Simulation summary

[r²SCAN] rhombohedral boron carbide, (0001)-oriented surface, terminated by 3 B over C: vacuum work function = 5.01 eV
[r²SCAN] hexagonal Ca2PdAuAs2 (P-6m2), (0001)-oriented surface, terminated by Ca over PdAs: vacuum work function = 2.86 eV
[r²SCAN] tetragonal LaIrGe3 (I4mm), (101)-oriented surface, terminated by a half layer of La over Ge: vacuum work function = 3.21 eV
[r²SCAN] spinel tricobalt tetrasulfide, (100)-oriented surface, terminated by Co over 2 S: vacuum work function = 5.28 eV
[r²SCAN] tetragonal Ti3MnFe2 (P4/mmm), (001)-oriented surface, terminated by Mn over Ti: vacuum work function = 3.55 eV
[r²SCAN] orthorhombic LaNi4Sn (Cmmm), (010)-oriented surface, terminated by Ni over 2 Ni: vacuum work function = 5.07 eV
[r²SCAN] triclinic Ti8GeSi7 (P-1), (01-1)-oriented surface, terminated by Ti over Si: vacuum work function = 3.88 eV
[r²SCAN] NaCu4Sb2 (R-3m), (10-11) surface, ending in Cu over Sb: vacuum work function = 4.38 eV
[r²SCAN] L21 Pd2TiIn, (111)-oriented surface, terminated by a half layer of In over Pd: vacuum work function = 4.58 eV
[r²SCAN+rVV10] tetragonal La2AlSb4 (P-4m2), (001)-oriented surface, terminated by a half layer of Al over Sb: vacuum work function = 4.24 eV
[r²SCAN+rVV10] monoclinic AuTe2F (Cm), (001)-oriented surface, terminated by Te over Au: vacuum work function = 5.61 eV
[r²SCAN] orthorhombic Bi2CuSnS5 (Cmc2_1), (001)-oriented surface, terminated by a half layer of S over CuSn: vacuum work function = 4.69 eV
[r²SCAN] hexagonal CaZnGe (P-6m2), (10-10)-oriented surface, terminated by Zn2Ge over ZnGe2: vacuum work function = 4.36 eV
[r²SCAN] rhombohedral NaVSe2 (R-3m), (10-14)-oriented surface, terminated by Se over NaV: vacuum work function = 4.44 eV
[r²SCAN] L10 PtZn, (001)-oriented surface, terminated by a half layer of Zn over Pt: vacuum work function = 4.14 eV
[r²SCAN] orthorhombic YbPdGa (Pnma), (001)-oriented surface, terminated by Yb over Pd: vacuum work function = 2.91 eV
[r²SCAN] C15 TaCo2 (Fd-3m), (100) surface, ending in half a plane of Ta over 2 Co: vacuum work function = 4.21 eV
[r²SCAN] tetragonal La9AlSn2 (P4/mmm), (100)-oriented surface, terminated by La3AlSn2 over 6 La: vacuum work function = 2.56 eV
[r²SCAN] trigonal FeTi3S6 (P-31c), (10-10)-oriented surface, terminated by a half layer of Fe2S4 over Ti3S4: vacuum work function = 5.20 eV
[r²SCAN] cubic HfTi7N8 (Fm-3m), (110)-oriented surface, terminated by HfTi3N4 over Ti4N4: vacuum work function = 3.04 eV
[r²SCAN] tetragonal RuIrO4 (I4_1md), (110)-oriented surface, terminated by 2 O over RuIr: vacuum work function = 5.78 eV
[r²SCAN] orthorhombic La2Ir3Sb4 (Pnma), (001)-oriented surface, terminated by Sb over IrSb: vacuum work function = 4.04 eV
[r²SCAN] tetragonal Sr3Hg2 (P4/mbm), (100)-oriented surface, terminated by a half layer of Sr over Hg: vacuum work function = 2.62 eV
[r²SCAN] tetragonal Hf2Pd (I4/mmm), (101)-oriented surface, terminated by a half layer of Pd over Hf: vacuum work function = 4.01 eV